Computed values

| formula | symmetry | case | functional | remark | result |
|---|---|---|---|---|---|
| ordered Ge0.5Sn0.5O2 | Cmmm | uniaxial strain ε = +1.5% along [010] | DFT (PBEsol) | - | elastic strain energy 2.676 meV per atom; uniaxial stress (+ tensile, − compressive) 5.634 GPa |
| cubic SrTiO3 | - | uniaxial strain ε = +0.5% along [111] | hybrid DFT (HSE06) | doubtful: it includes the strain energy of another functional's geometry | elastic strain energy -0.936 meV per atom |
| ordered Mg0.5Zn0.5Te | P3m1 | (0001) in-plane biaxial strain of +2% | PBE+D3(BJ) | - | elastic strain energy 5.662 meV per atom; average in-plane stress (tensile positive) 1.468 GPa |
| BaPbHf2O6 | Pmm2 | uniaxial strain ε = +0.8% along [001] | MACE-MPA-0+D3(BJ) (machine-learned potential) | - | elastic strain energy 0.659 meV per atom; uniaxial stress (+ tensile, − compressive) 1.774 GPa |
| Al2PAs | R3m | -1.5% uniaxial strain along [1-100], other dimensions held | DFT (PBEsol) | - | elastic strain energy 2.297 meV per atom; uniaxial stress (+ tensile, − compressive) -2.215 GPa |
| Mg2SnSiN4 | I-4 | +1% biaxial strain in the (001) plane | PET-OMAD-S (machine-learned potential) | - | elastic strain energy 0.831 meV per atom; average in-plane stress (tensile positive) 1.101 GPa |
| rock-salt PbSe | Fm-3m | -1% uniaxial strain along [111] | PET-OMAD-S (machine-learned potential) | - | elastic strain energy 0.247 meV per atom; uniaxial stress (+ tensile, − compressive) -0.272 GPa |
| InGaPAs | Pmn2_1 | (001) in-plane biaxial strain of +2% | PET-MAD-S 1.6+D3(BJ) (machine-learned potential) | - | elastic strain energy 5.444 meV per atom; average in-plane stress (tensile positive) 1.800 GPa |
| Cd2PCl | R3m | +0.8% biaxial strain in the (0001) plane | PET-OMat-S (machine-learned potential) | - | elastic strain energy 1.082 meV per atom; average in-plane stress (tensile positive) 0.717 GPa |
| HfZrSi2O8 | I-4m2 | -3% biaxial strain in the (001) plane | PET-OMAD-S (machine-learned potential) | - | elastic strain energy 25.06 meV per atom; average in-plane stress (tensile positive) -12.98 GPa |
| ZnTe | - | +1.5% equibiaxial strain in (001), other strain components zero | DFT (PBE) | - | elastic strain energy 3.907 meV per atom; average in-plane stress (tensile positive) 1.392 GPa |
| GaSb | - | (110) in-plane biaxial strain of +1.5% | revPBE+D3(BJ) | - | elastic strain energy 4.137 meV per atom; average in-plane stress (tensile positive) 1.615 GPa |
| Mg2ZnO3 | P-6m2 | (0001) in-plane biaxial strain of +1% | rigid-ion Morse (force field) | - | elastic strain energy 1.800 meV per atom; average in-plane stress (tensile positive) 2.522 GPa |
| ordered W0.5Mo0.5O3 | Amm2 | uniaxial strain ε = +3% along [010] | DFT (PBE) | - | elastic strain energy 3.656 meV per atom; uniaxial stress (+ tensile, − compressive) 2.726 GPa |
| alpha-GaPO4 | - | uniaxial strain ε = -1.5% along [11-20] | DFT (PBE) | - | elastic strain energy 0.689 meV per atom; uniaxial stress (+ tensile, − compressive) -0.821 GPa |
| BaSrZr2O6 | Amm2 | (010) in-plane biaxial strain of +3% | rigid-ion Morse (force field) | doubtful | elastic strain energy 25.50 meV per atom; average in-plane stress (tensile positive) 8.879 GPa |
| zincospiroffite (Zn2Te3O8) | - | (001) in-plane biaxial strain of +3% | PET-OMat-S (machine-learned potential) | - | elastic strain energy 7.524 meV per atom; average in-plane stress (tensile positive) 2.428 GPa |
| TiNbN2 | P4/mmm | +0.8% uniaxial strain along [001] | MACE-MPA-0 (machine-learned potential) | - | elastic strain energy 1.047 meV per atom; uniaxial stress (+ tensile, − compressive) 3.999 GPa |
| rhombohedral BiAlO3 | R3c | +1% biaxial strain in the (0001) plane | DFT (PBEsol) | - | elastic strain energy 2.734 meV per atom; average in-plane stress (tensile positive) 3.930 GPa |
| Mg5Zn2O7 | R-3m | uniaxial strain ∥ [11-20]: +4.5%, transverse dimensions constant | DFT (PBEsol) | - | elastic strain energy 16.90 meV per atom; uniaxial stress (+ tensile, − compressive) 12.52 GPa |
| ordered WS1.5Se0.5 | Cm | uniaxial strain ∥ [010]: -1.5%, transverse dimensions constant | MACE-MPA-0+D3(BJ) (machine-learned potential) | - | elastic strain energy 3.267 meV per atom; uniaxial stress (+ tensile, − compressive) -3.906 GPa |
| Li4CoZnIn2 | R3m | (10-10) in-plane biaxial strain of -0.8% | CHGNet 0.3.0 (machine-learned potential) | - | elastic strain energy 0.311 meV per atom; average in-plane stress (tensile positive) -0.415 GPa |
| In3GaP3Sb | Pmm2 | strained +3.38% in shear between [001] and [100] | WC | - | elastic strain energy 3.606 meV per atom; shearing stress 1.292 GPa |
| white tin (Sn) | - | (001) in-plane biaxial strain of -1.5% | GFN1-xTB (tight binding) | - | elastic strain energy 8.559 meV per atom; average in-plane stress (tensile positive) -4.402 GPa |